Calculated properties

Within r2SCAN on HSE06 geometries, the complex formed by a substitutional La impurity at the Hf site and a missing O atom in ordered Hf0.5Zr0.5O2 in Pc (polar orthorhombic phase, Hf and Zr in alternate (001) planes, charge -2, spin 1/2, on the O site with 2 Hf and 1 Zr at a mean 2.11 Å, about C1 symmetry, nucleus: Zr with 6 O at 2.05 to 2.38 Å, 5.06 Å from the atom with the most spin) (remark: hardly checked against measurements for such a metal; much of the isotropic part may be the PAW potential's error; the isotropic part is numerically unsure by about 3 MHz; the orbital term is left out, and may be large; the isotropic part lacks core polarization; in a test radical the isotropic part was over 25% off the all-electron value) is found to have an isotropic component of the ⁹¹Zr hyperfine tensor of 20.6 MHz.
A substitutional Os impurity at the Zr site in baddeleyite (zirconia) (charge -1, spin 1/2, about C1 symmetry, nucleus: Zr with 7 O at 2.04 to 2.29 Å, 3.34 Å from the atom with the most spin) was studied in r2SCAN on HSE06 geometries (remark: hardly checked against measurements for such a metal; the isotropic part is numerically unsure by about 3 MHz; the isotropic part lacks core polarization; in a test radical the isotropic part was over 25% off the all-electron value), where its isotropic component of the ⁹¹Zr hyperfine tensor equals -9.44 MHz.
The complex formed by a missing O atom and a missing Si atom in ZrSiO4 (zirconium silicate) in I4_1/amd (charge -1, spin 1/2, about C1 symmetry, nucleus: Zr with 8 O at 2.00 to 2.40 Å, 2.15 Å from the atom with the most spin) was studied in PBEsol on HSE06 geometries (remark: this charge is never the stable one; the isotropic part is numerically unsure by about 3 MHz; the isotropic part lacks core polarization), where its isotropic component of the ⁹¹Zr hyperfine tensor equals -3.95 MHz.